{"formula": "V2Al3", "sg": "C2/m, No. 12", "xc": "SevenNet-l3i5 (machine-learned potential)", "remark": "doubtful: it relaxed to a cell whose proportions differ from the given one's by over 8%", "lowest zone-center optical phonon frequency (negative if imaginary) [cm^-1]": 170.1}
{"formula": "Fe2Al", "sg": "P-3m1, No. 164", "xc": "PBEsol+DMFT", "largest persistent d-electron local moment in the paramagnet [μ_B]": 1.717, "largest instantaneous d-shell moment m_inst [μ_B]": 2.274}
{"formula": "Ca3Ta2O8", "sg": "C2/m", "case": "on the lattice of Ca3V2O8", "xc": "r2SCAN+D3(BJ)-ATM", "lowest zone-center optical phonon frequency (negative if imaginary) [cm^-1]": -126.6, "orientationally averaged electronic relative permittivity εr,∞": 3.627, "direction-averaged n(0)": 1.905}
{"formula": "CdZn5S6", "sg": "R3m, No. 160", "xc": "PET-OMat-S+D3(BJ) (machine-learned potential)", "mean phonon thermal conductivity κph at a temperature of 300 K [W/m·K]": 10.84, "lattice contribution to the thermal conductivity normal to the c axis at room temperature [W/m·K]": 12.12, "κL along the c axis at room temperature [W/m·K]": 8.289, "average lattice thermal conductivity of the isotopically pure crystal at room temperature [W/m·K]": 11.55}